First-principles data

At the PBEsol level, MgB2SiN4 (#121) shows a low-frequency dielectric constant of 10.9.

According to r²SCAN+D4, C8O4Te2 (#58) (remark: doubtful) has a low-frequency dielectric constant of 6.2.

In experiments on unstrained SiC (α, wurtzite type), the static permittivity is 10.2 (at 1 MHz). At the PBEsol level, 36H-silicon carbide (+1% biaxial strain in the (0001) plane, other dimensions held) shows a low-frequency dielectric constant of 10.7.

At the PBEsol level, Mg2Pd2TeSeO12 (#5) shows a low-frequency dielectric constant of 11.4.